DFT results

DFT (r2SCAN) run on Hf₃V₂Ga₆ in Pmmn, No. 59 finished: worst-axis resistivity scaling figure of merit ρ0 × λ = 52.7 ×10⁻¹⁶ Ω m²
r²SCAN+rVV10 run on Ba₂InPaS₆ in P2₁/c, No. 14 finished: average QTAIM atomic volume of Ba = 26.9 Å³, average QTAIM atomic volume of In = 14.7 Å³, average QTAIM atomic volume of Pa = 18.3 Å³, average QTAIM atomic volume of S = 29.5 Å³